Calculated properties

compound  symmetry  theory  total magnetic moment per atom [μB/atom]
AcBe$_{2}$CPt$_{2}$  I4/mmm  DFT-PBEsol  0.00
F$_{2}$S$_{3}$SiSr$_{2}$  Pnma  DFT-r2SCAN  0.00